Calculated properties

With HSE, we obtain for the (001) surface of alpha-cristobalite SiO2 (P41212) (8.8 Å film) a mean nearest-neighbor separation of 1.578 Å, a slab thickness d between the centres of the outermost atoms of 8.012 Å and a smallest interatomic separation of 1.509 Å.